Simulation summary

In4 Ni1 [Im-3m] / r2SCAN meta-GGA (remark: doubtful) / density of electronic states g(E) within roughly 0.2 eV on either side of the Fermi level: 0.517 states/eV per atom
V8Ge [I4/mmm] / SevenNet-0 (machine-learned potential) / ΔEf: -0.1 eV/atom